Computed values

When BeN₆O₁₄ (#43) is calculated with r2SCAN+rVV10, the nearest-neighbour bond length d(N–O) is 1.08 Å and the nearest-neighbour bond length d(Be–O) is 1.62 Å.